First-principles data

With SevenNet-0 (machine-learned potential), we obtain for a freestanding sheet of ordered FeSe0.25S0.75 (remark: doubtful: the cell and its end members may not have kept one structure) a mixing enthalpy ΔH_mix with respect to FeS and FeSe in the same 2D structure of -18.59 meV atom⁻¹.
Calculations on a freestanding sheet of ordered FeSe0.5S0.5 with LDA (remark: doubtful: the cell and its end members may not have kept one structure) yield a mixing enthalpy ΔH_mix with respect to FeS and FeSe in the same 2D structure of -4.935 meV atom⁻¹.